Computed values

| formula | space group | method | bulk modulus B0 [GPa] |
|---|---|---|---|
| Ba2As2S5 | Pca21, no. 29 | r2SCAN+rVV10 | 31 |
| Ni6OF11 | Cm, no. 8 | r2SCAN+U | 123 |